Computed values

compound, symmetry, method, result
C₁₀H₁₂F₆FeN₄O₆S₂, "P-1, #2", r2SCAN+rVV10, splitting between the top valence band and the next same-spin band 2.83 eV; depth of the opposite-spin valence-band top below the VBM 1.52 eV
Ag₆OsF₁₂, "R-3, #148", DFT-r2SCAN, splitting between the top valence band and the next same-spin band 0.00 eV
NbVO₄, "Cmm2, #35", r2SCAN+U, splitting between the top valence band and the next same-spin band 0.25 eV
AgPdInF₆, "P4₂nm, #102", DFT-r2SCAN, splitting between the top valence band and the next same-spin band 0.00 eV